[r2SCAN+rVV10] freestanding (101)-oriented tetragonal Hf0.5Zr0.5O2 (P42/nmc) thin film with a thickness of 6 cation layers, indexed on a 3.6 × 3.6 × 5.2 Å cell, Hf and Zr in alternate planes, bare, doped with 2 La for Hf and 1 O vacancy per 45 Å² cell, dopants in the outermost cation layer (remark: not checked against measurements; the doped film is only metastable; the k-mesh can miss a band edge): ionisation energy (face near the dopants) = 6.69 eV, ionisation energy (far face) = 7.15 eV, electron affinity (face near the dopants) = 2.35 eV, electron affinity (far face) = 2.81 eV, theoretical band gap (counting any surface states) = 4.34 eV
[r2SCAN+rVV10] a free-standing (010) film of 6 cation layers cut from antipolar orthorhombic (Pbca) Hf0.5Zr0.5O2, indexed on a 10.0 × 5.2 × 5.1 Å cell, Hf and Zr in alternate planes, at -1.5% biaxial strain, bare (remark: not checked against measurements; the k-mesh can miss a band edge): ionisation energy (face with the higher vacuum level) = 7.62 eV, ionisation energy (face with the lower vacuum level) = 7.41 eV, electron affinity (face with the higher vacuum level) = 4.05 eV, electron affinity (face with the lower vacuum level) = 3.85 eV, theoretical band gap (counting any surface states) = 3.57 eV
[r2SCAN+rVV10] slab model of the monoclinic HfO2 (111) surface (P21/c, free-standing, 5 cation layers), pristine surfaces, ε_biaxial = +3% (remark: the same calculation in HSE06 missed its lab check; the k-mesh can miss a band edge): ionisation energy (from the bulk band edge, mean of both faces) = 7.15 eV
[one-shot HSE06 on r2SCAN+rVV10 orbitals and geometries] a free-standing (110) film of 6 cation layers cut from tetragonal (P42/nmc) ZrO2, indexed on a 3.6 × 3.6 × 5.2 Å cell, with 1 × (O added as a peroxide) on each face per 26 Å² cell (remark: not checked against measurements; it may have no barrier to the lower form; only metastable; the k-mesh can miss a band edge): ionisation energy (mean of both faces) = 8.17 eV, electron affinity (mean of both faces) = 3.04 eV, theoretical band gap (counting any surface states) = 5.13 eV
[r2SCAN+rVV10] slab model of the monoclinic HfO2 (-111) surface (P21/c, free-standing, 6 cation layers), bare, doped with 1 Ti for Hf per 44 Å² cell, dopants in the outermost cation layer (remark: not checked against measurements; the k-mesh can miss a band edge): ionisation energy (face near the dopants) = 7.00 eV, ionisation energy (far face) = 6.85 eV, electron affinity (face near the dopants) = 3.58 eV, electron affinity (far face) = 3.43 eV, theoretical band gap (counting any surface states) = 3.42 eV
[r2SCAN+rVV10] substrate-free film of 10 cation layers cut parallel to (11-20) from a wurtzite-type GaN crystal (P63mc), pristine surfaces, ε_biaxial = +2% (remark: not checked against measurements; the k-mesh can miss a band edge): ionisation energy (mean of both faces) = 6.11 eV, electron affinity (mean of both faces) = 4.09 eV, theoretical band gap (counting any surface states) = 2.02 eV
[r2SCAN+rVV10] freestanding (101)-oriented tetragonal HfO2 (P42/nmc) thin film with a thickness of 6 cation layers, Miller indices based on a 3.6 × 3.6 × 5.2 Å unit cell, unpassivated, 1 Ca_Hf + 1 V_O per 45 Å² cell, Ca in the first subsurface cation layer (remark: not checked against measurements; the doped film is only metastable; the k-mesh can miss a band edge): ionisation energy (face near the dopants) = 6.26 eV, ionisation energy (far face) = 7.16 eV, electron affinity (face near the dopants) = 1.81 eV, electron affinity (far face) = 2.71 eV, theoretical band gap (counting any surface states) = 4.45 eV
[one-shot HSE06 on r2SCAN+rVV10 orbitals and geometries] freestanding (111) film of cubic-phase CeO2 (fluorite, space group Fm-3m) with a thickness of 8 cation layers, unpassivated (remark: this method missed its lab check; the k-mesh can miss a band edge): ionisation energy (from the bulk band edge, mean of both faces) = 7.24 eV